{"formula": "SnCd₂SiP₄", "sg": "I4̄", "xc": "r²SCAN with spin–orbit coupling", "undoped a-axis Seebeck coefficient at 900 K [μV K⁻¹]": -446, "undoped thermopower at 900 K with ∇T along c [μV K⁻¹]": -262}
{"formula": "BeHg₂Te₃", "sg": "Cmc2₁", "xc": "HSE06 with spin–orbit coupling", "intrinsic thermopower at 600 K [μV K⁻¹]": -514, "intrinsic thermopower at 900 K [μV K⁻¹]": -351}
{"formula": "AuAlTe2", "sg": "Pccm", "xc": "HSE06 with spin–orbit coupling", "intrinsic thermopower at 900 K [μV K⁻¹]": -151}
{"formula": "hexagonal diplatinum silicide", "xc": "HSE06 with spin–orbit coupling", "intrinsic thermopower at 300 K [μV K⁻¹]": 8, "intrinsic thermopower at 600 K [μV K⁻¹]": 15, "intrinsic thermopower at 900 K [μV K⁻¹]": 21}
{"formula": "GeSeS", "sg": "Pmm2", "xc": "HSE06 with spin–orbit coupling", "undoped a-axis Seebeck coefficient at 600 K [μV K⁻¹]": -23, "undoped a-axis Seebeck coefficient at 900 K [μV K⁻¹]": 32, "intrinsic Seebeck coefficient along the b axis at 600 K [μV K⁻¹]": -546, "intrinsic Seebeck coefficient along the b axis at 900 K [μV K⁻¹]": -435, "undoped thermopower at 600 K with ∇T along c [μV K⁻¹]": -885, "undoped thermopower at 900 K with ∇T along c [μV K⁻¹]": -661}
{"formula": "TaAs₂ (tantalum diarsenide)", "sg": "C2/m", "xc": "HSE06 with spin–orbit coupling", "intrinsic thermopower at 300 K [μV K⁻¹]": -14, "intrinsic thermopower at 600 K [μV K⁻¹]": -27, "intrinsic thermopower at 900 K [μV K⁻¹]": -34}
{"formula": "AlGaCu₂Te₄", "sg": "I4̄", "xc": "HSE06 with spin–orbit coupling", "undoped a-axis Seebeck coefficient at 900 K [μV K⁻¹]": -138, "undoped thermopower at 900 K with ∇T along c [μV K⁻¹]": -9}
{"formula": "Y₄Te₂SeS₄", "sg": "C2/m", "xc": "r²SCAN with spin–orbit coupling", "intrinsic thermopower at 900 K [μV K⁻¹]": -780}
{"formula": "Sc₂Ba₃S₆", "sg": "I4/mmm", "xc": "HSE06 with spin–orbit coupling", "intrinsic thermopower at 900 K [μV K⁻¹]": 193}
{"formula": "SnAgSbS₄", "sg": "Imma", "xc": "HSE06 with spin–orbit coupling", "intrinsic thermopower at 300 K [μV K⁻¹]": -422, "intrinsic thermopower at 600 K [μV K⁻¹]": -217, "intrinsic thermopower at 900 K [μV K⁻¹]": -160}
{"formula": "CuInS₂ (copper indium sulfide)", "sg": "R3m", "xc": "r²SCAN with spin–orbit coupling", "remark": "The undoped crystal's own electrons and holes change the coefficient by 10 μV/K or more up to 10²⁰ per cm³ at 300 K, up to 10²⁰ at 600 K and up to 10²¹ at 900 K, and the second set's often at heavier doping and lower temperature too. Those values, of which some even have their sign reversed, hang on the overlap, and on giving electrons and holes the same relaxation time. r2SCAN can close a real gap. HSE06 gives these bands a gap of 0.02 eV", "intrinsic thermopower at 300 K [μV K⁻¹]": -32, "intrinsic thermopower at 600 K [μV K⁻¹]": -18, "intrinsic thermopower at 900 K [μV K⁻¹]": -13}
{"formula": "Ni2In-type calcium hydride", "sg": "P6₃/mmc", "xc": "HSE06 with spin–orbit coupling", "undoped a-axis Seebeck coefficient at 900 K [μV K⁻¹]": 407, "undoped thermopower at 900 K with ∇T along c [μV K⁻¹]": -717}